{"compound": "elementary step Al(CH3CH(CH2)CH3)3Cl* + TaCl4* → Al(CH3CH(CH2)CH3)2Cl* + Ta(CH3CH(CH2)CH3)Cl4* on the Al termination of Al3Ta(110)", "method": "harmonic transition-state theory on RPBE//rev-vdW-DF2", "remark": "a pose with a barely broken bond is lower; the surface itself rearranges", "log10 of the backward rate constant in s⁻¹ (300 °C, per site at unit coverages)": -0.9}
{"compound": "Rh(CH3)F5* + H* -> RhF5* + CH4* on Rh (111)", "method": "harmonic transition-state theory on r2SCAN+rVV10//rev-vdW-DF2", "remark": "the same calculation in rev-vdW-DF2 missed its lab check on barriers; may be too high, as its change with spin is borrowed; the saddle is only one stage's, and another may be higher; a much lower path may exist; DFT didn't follow the whole path; the slab's lower magnetic state isn't used", "log10 of the backward rate constant in s⁻¹ (300 °C, per site at unit coverages)": -5.4}